{"compound": "In₂PAs", "space_group": "P3m1, trigonal", "system": "(11-20) facet, 4.2 Å thin film", "method": "DFT-PBE", "remark": "doubtful: it includes the strain energy of another functional's geometry", "E_surf [J/m2]": 0.40}